DFT results

A loss peak (mostly the antisymmetric N-H stretch of hydrogen-bonded NH2 bonded to Hf and Si) in the infrared difference spectrum (after less before, reacting groups only, field normal to the surface, 20 cm-1 line width) of the step N-HfCl3* + NH3 → N-HfCl2(NH2)* + HCl (earlier: HfCl4 binds at N-H and loses Cl as HCl) on (0001)-oriented β-Si₃N₄ with 6.0 NH₂ and 6.0 NH surface species per nm² (1.5 nm² surface cell) was studied in r2SCAN+rVV10 (remark: not checked against measurements; the product may have lower forms), where its infrared intensity lost (per cell, as that of one line of the same height) equals 16 km/mol.
Within r2SCAN+rVV10, a loss peak (mostly the O-H stretch of weakly hydrogen-bonded OH bonded to Si; the higher in wavenumber of 2 such) in the infrared difference spectrum (after less before, reacting groups only, field normal to the surface, 20 cm-1 line width) of the step Hf-O-H* + ZrCl4 → Hf-O-ZrCl3* + HCl (earlier: HfCl4 binds at O-H and loses Cl as HCl, then H2O replaces the grafted group's Cl with OH, releasing HCl (three times)) on hydroxylated α-cristobalite SiO₂(101) (single silanols, 4.9 OH/nm²) (1.6 nm² surface cell) (remark: not checked against measurements; the product may have lower forms) is found to have an infrared intensity lost (per cell, as that of one line of the same height) of 3.2 km/mol.
Within r2SCAN+rVV10, a loss peak (mostly the Si-H stretch of SiH bonded to three Si) in the infrared difference spectrum (after less before, reacting groups only, field normal to the surface, 20 cm-1 line width) of the step Si-H* + BCl3 → Si-BCl2* + HCl on H-passivated Si(100)-2×1 surface made up of H–Si–Si–H dimers (1.2 nm² surface cell) (remark: not checked against measurements; this method's intensities are noisy on Si and Ge, and weak ones by twofold or more; the product may have lower forms) is found to have an infrared intensity lost (per cell, as that of one line of the same height) of 17 km/mol.
A loss peak (mostly the N-H stretch of weakly hydrogen-bonded NH bonded to three Al) in the infrared difference spectrum (after less before, reacting groups only, field normal to the surface, 20 cm-1 line width) of the step N-H* + HfCl4 → N-HfCl3* + HCl on AlN(101̄0) surface with each top-layer Al capped by one NH₂ and each top-layer N by one H (0.9 nm² surface cell) was studied in r2SCAN+rVV10 (remark: not checked against measurements; noisy force constants; the product may have lower forms), where its infrared intensity lost (per cell, as that of one line of the same height) equals 33 km/mol.
A loss peak (mostly the O-H stretch of OH bonded to two Al; the higher in wavenumber of 2 such) in the infrared difference spectrum (after less before, reacting groups only, field normal to the surface, 20 cm-1 line width) of the step O-H* + MoCl5 → O-MoCl4* + HCl on hydroxylated α-Al₂O₃(0001) slab bearing 15.3 bridging OH per square nanometer of surface (1.4 nm² surface cell) was studied in r2SCAN+rVV10 (remark: not checked against measurements; the product may have lower forms), where its infrared intensity lost (per cell, as that of one line of the same height) equals 36 km/mol.
A loss peak (mostly the O-H stretch of hydrogen-bonded OH bonded to two Hf; the lower in wavenumber of 2 such) in the infrared difference spectrum (after less before, reacting groups only, field normal to the surface, 20 cm-1 line width) of the step (O)2HfCl2* + H2O → (O)2HfCl(OH)* + HCl (earlier: HfCl4 binds at O-H and loses Cl as HCl, then the grafted group loses Cl as HCl to another O-H) on hydroxylated monoclinic HfO2(-111), with 2.3 terminal OH and 2.3 bridging OH per nm² (1.3 nm² cell) was studied in r2SCAN+rVV10 (remark: not checked against measurements; the product may have lower forms), where its infrared intensity lost (per cell, as that of one line of the same height) equals 26 km/mol.
Within r2SCAN+rVV10, a loss peak (mostly the C-H stretch of CH3 bonded to Ru and Si; the lower in wavenumber of 2 such) in the infrared difference spectrum (after less before, reacting groups only, field normal to the surface, 20 cm-1 line width) of the step Cl* + SiMe3* → SiMe3Cl (earlier: SiMe3Cl dissociates at its bond to Cl) on clean (0001) surface of ruthenium (1.0 nm² surface cell) (remark: not checked against measurements; the product may have lower forms) is found to have an infrared intensity lost (per cell, as that of one line of the same height) of 1.3 km/mol.